DFT results

PON (P1)
functional: r2SCAN
volume: 11.4 Å³ per atom

SrSbTe2 (P4/mmm)
functional: r2SCAN+rVV10
density: 5.66 g/cm³
energy above competing phases: 136 meV/atom
cohesive energy: 3.38 eV/atom
states at Fermi level: 0.37 per eV per atom